First-principles data

crystal, symmetry, theory, remark, bulk modulus B [GPa]
monoclinic Ga4Te2SeS, "Cm, no. 8", MACE-MPA-0+D3(BJ) (machine-learned potential), -, 31
orthorhombic SnSi2CGe2, "Imm2, no. 44", PET-OMat-S (machine-learned potential), -, 81
InGa4As5, R3m, MACE-MPA-0 (machine-learned potential), -, 58
monoclinic ordered Sc0.5In0.5N, "C2/m, no. 12", PET-MAD-S 1.6 (machine-learned potential), -, 193
Mg2SnGeO6, R3, PBE, -, 155
monoclinic CsGaTeS, "Cc, no. 9", PET-OMat-S+D3(BJ) (machine-learned potential), -, 13
rhombohedral ordered Hg0.4Zn0.6S, "R3m, no. 160", PET-OMat-S (machine-learned potential), -, 58
orthorhombic TiNbSi2, "Immm, no. 71", PET-OMat-S (machine-learned potential), -, 152
orthorhombic CsRbPdBr5Cl, "Imm2, no. 44", PET-OMAD-S+D3(BJ) (machine-learned potential), -, 19
LiAgTa2O6, R32, PBEsol, -, 165
trigonal Cd2HgSeTe2, "P3m1, no. 156", PBE+D3, -, 42
TaW2Mo2N5, P-6m2, PBE, -, 350
In2GaAsSb2, P3m1, PBEsol, -, 49
rhombohedral ordered HgS0.2Se0.8, "R3m, no. 160", PBEsol, -, 53
cubic ordered AuAl0.5Ga1.5, "Pn-3m, no. 224", SevenNet-l3i5 (machine-learned potential), -, 76
Zn2Cd2SSeTe2, Pm, Stillinger-Weber (force field), -, 61
Fe2CoNi, P4/mmm, EAM (force field), -, 157
rhombohedral TiIn3O6, "R3, no. 146", MACE-MPA-0 (machine-learned potential), -, 143
monoclinic CaLa5, "C2/m, no. 12", PET-OMat-S (machine-learned potential), -, 22
monoclinic ordered In0.4Ga0.6As, "C2, no. 5", PET-MAD-S 1.6 (machine-learned potential), -, 59
ScV2N2Br, P-6m2, PBE, -, 147
orthorhombic CaPbTi2O5S, "Amm2, no. 38", SevenNet-0 (machine-learned potential), doubtful: the cell is unstable against strain in DFT, 82
BiSbSeTe2, R3m, PBE+D3(BJ), -, 39
orthorhombic TiTaO4, "Pmma, no. 51", PET-OMat-S (machine-learned potential), doubtful: it relaxed to a cell whose proportions differ from the given one's by over 8%, 94